Simulation summary

According to HSE06+D3, SrSnS<sub>3</sub> [#62] has an atomic volume of 22 A^3/atom.